{"formula": "CrCo2In Heusler alloy", "case": "Sn substitutional on In (Sn_{In}), 1 in 8", "xc": "HSE", "density of states within about 0.4 eV of the Fermi level [states/eV per atom]": 0.503, "spin polarisation near the Fermi level [%]": -4.51, "net spin moment of the cell [μB]": 52.73, "largest spin moment on one atom [μB]": 3.217}
{"formula": "L12 Ni3Fe", "case": "Zn substitutional on Fe (Zn_{Fe}), 1 in 8", "xc": "GGA-PBEsol", "density of states within about 0.4 eV of the Fermi level [states/eV per atom]": 0.822, "spin polarisation near the Fermi level [%]": -53.10, "net spin moment of the cell [μB]": 33.64, "largest spin moment on one atom [μB]": 2.855}
{"formula": "HfIrCu4", "sg": "F-43m, #216", "case": "neutral interstitial H (H_{i}), 24-atom cell", "xc": "HSE", "density of states within about 0.4 eV of the Fermi level [states/eV per atom]": 0.440}
{"formula": "Zr3V2Ge3", "sg": "P63/mcm", "case": "neutral V vacancy, 32-atom cell", "xc": "r²SCAN+D3(BJ)-ATM", "density of states within about 0.4 eV of the Fermi level [states/eV per atom]": 0.578}